Computed values

restructured fluorinated hexagonal La$_{2}$O$_{3}$(0001) bearing F, with 1.7 O per nm² each replaced by 2 F, reaction O(surface) + F2(g) → 2 F(surface) + 1/2 O2(g), 1.20 nm² cell; RPBE//r2SCAN+rVV10 (remark: not checked against measurements); average reaction energy from zero to this coverage: -4.49 eV
trinickel silicide (Pm-3m), interstitial W atom ($\mathrm{W_{i}}$); r²SCAN (remark: not checked against measurements; it pushes an atom of Ni off its site); E$_{sol}$(W) vs. bulk W: 5.13 eV
indium gallium zinc oxide (R3m), K-on-In substitution ($\mathrm{K_{In}}$); DD-RSH-CAM (remark: the host's gap may be too wide); acceptor ionization energy (0/1−): 2.15 eV; (0/1−) CTL below the CBM: 2.34 eV
Ge adatom on Mo(100); transition-state theory on RPBE with PBEsol's prefactor (remark: the same calculation in r2SCAN+rVV10 missed its lab check on barriers; the prefactor is assumed, and may be tenfold off); rate constant k$_{ex}$(25 °C) per path for exchange with a surface atom: 9.3e-18 s⁻¹; rate constant k$_{ex}$(100 °C) per path for exchange with a surface atom: 8.9e-12 s⁻¹; rate constant k$_{ex}$(250 °C) per path for exchange with a surface atom: 5.9e-05 s⁻¹; rate constant k$_{ex}$(400 °C) per path for exchange with a surface atom: 0.35 s⁻¹
monoclinic zirconia, O vacancy next to a Ti-on-Zr substitution ($\mathrm{V_{O}}$–$\mathrm{Ti_{Zr}}$), charge -1, spin 1/2, on the O site with 3 Zr at a mean 2.09 Å, about C1 symmetry, nucleus: Zr with 6 O at 2.04 to 2.29 Å, 3.85 Å from the atom with the most spin; HSE06; atomic spin population (Voronoi partitioning): -0.113 electrons; atomic s spin population ρ$_{s}$ (PAW sphere): -0.013 electrons; p-projected spin magnetization within the atom's PAW sphere: -0.002 electrons; atomic d spin population ρ$_{d}$ (PAW sphere): -0.061 electrons
transition state of the gas-phase reaction Hf(MeCp)2(CH3)2 + HOSiH2OSiH2OH → Hf(OSiH2OSiH2OH)(MeCp)2(CH3) + CH4, singlet path, step 1 of 2; path: direct proton transfer from the second OH; second reactant: a molecular model of a pair of neighbouring silanols; surface modeled: silica; ωB97X-D3(BJ); hafnium–carbon distance for the bond that the reaction cleaves: 2.50 angstrom; hafnium-carbon bond order from Mayer analysis for the bond that the reaction breaks: 0.76; H-O distance (shorter bond that the reaction breaks): 0.97 Å; H-O Mayer bond order (shorter bond that the reaction breaks): 0.90; H-O distance (longer bond that the reaction breaks): 1.04 Å; H-O Mayer bond order (longer bond that the reaction breaks): 0.62
the reaction Pt(acac)2(g) + 3/2 SiH4(g) → Pt(s) + 3/2 SiH3OC(CH3)(CHC(CH3)(O))(g) + 1/2 CH3C(CH2)OH(g) + 1/4 C2H4(g) + 1/2 HCHO(g), acac: acetylacetonate; RPBE//rev-vdW-DF2 (remark: this method missed its lab check, putting depositions too far uphill); electronic energy change of the reaction, ΔE: -0.80 eV; reaction free energy at 200 °C with each gas at 1 bar: -1.17 eV; reaction free energy at 300 °C with each gas at 1 bar: -1.26 eV; reaction free energy at 400 °C with each gas at 1 bar: -1.35 eV
Al$_{2}$SiO$_{5}$ (amorphous), reaction Al-O + NH3 → Al-NH2 + H-O of one molecule with one Al-O bond, at one 1.8 Å bond picked as typical, with the attacked Al bonded to 4 O, and the leaving O to 3 Al at angles of 123° and 127° to the bond, with the molecule beside it, before it reacts; r2SCAN+rVV10 (remark: a learned potential made the glass; other bonds change too); interatomic distance from the attacked Al center to the leaving-group O: 1.82 angstrom; Al···N separation of the attacked centre and the guest molecule's N: 2.60 angstrom; internuclear distance r from the transferred H to the N of the attacking molecule: 1.02 angstrom; distance between the leaving O and the transferred H: 1.65 angstrom
zinc-blende CdTe (F-43m), P on Te's site next to a vacancy of Te, charge +1; r²SCAN (remark: such values missed their lab check, which had only other elements); initial-state Cd 3d core-level binding energy shift relative to the pristine crystal for an atom 2.0 Å from the defect center: 0.28 eV; initial-state Cd 3d core-level binding-energy shift relative to the perfect crystal, averaged over 2 atoms 3.4 Å from the defect center: -0.04 eV; initial-state Te 3d core-level binding-energy shift relative to the perfect crystal, averaged over 2 atoms 4.0 Å from the defect center: 0.29 eV; initial-state Cd 3d core-level binding-energy shift relative to the perfect crystal, averaged over 2 atoms 4.2 Å from the defect center: 0.64 eV; initial-state Cd 3d core-level binding energy shift relative to the pristine crystal for an atom 4.7 Å from the defect center: -0.12 eV; initial-state Te 3d core-level binding energy shift relative to the pristine crystal for an atom 5.2 Å from the defect center: 0.12 eV
α-cristobalite SiO2(101) with 4.9 single silanols per nm², band of the O-H stretch of weakly hydrogen-bonded OH bonded to Si (the higher in wavenumber of 2 such; one mode per cell) at the reacting site before the step O-HfI3* + H → O-HfI2* + HI (earlier: HfI4 binds at O-H and loses I as HI), 1.6 nm² cell; r2SCAN+rVV10; average length of the bonds undergoing the stretching vibration: 0.966 angstrom; Cartesian spring constant between the bonded atoms along the internuclear axis: 47.2 eV/Å²; d$_{HB}$(H···I): 2.76 angstrom
bare Cu2O(111), N atom (in C5H8N2; bonded to 3 C; one of 2 alike) of reacted 1,3-dimethylimidazol-2-ylidene (turned into C5H8N2O (with O from the slab, with no bond to the surface)), coverage 0.81 per nm²; PBEsol ΔSCF on r2SCAN+rVV10 geometries (remark: not checked against measurements; another termination may be more stable; the surface is metastable, as it has a lower form; includes a rearrangement of the slab; other products may be lower; less sure, as electrons probably drifted into a level that the hole pulls down); core-level N 1s binding-energy shift relative to N bonded to 3 C in gaseous IMe: 0.40 eV
uncoated RuO$_{2}$(110) substrate, ordered monolayer of the sulfonic acid C4H10O3S (R-SO3H → RSO3* + H*, R = butyl, H* on a surface anion), 5.1 molecules per nm², 2 per cell; rev-vdW-DF2 (remark: this kind of calculation missed its lab check; r2SCAN+rVV10's magnetism here may be an artefact; such tilts were far too large; not every molecule is bonded to the surface; without spin, though the layer may be magnetic); avg. tail tilt vs. surface normal: 23.5 °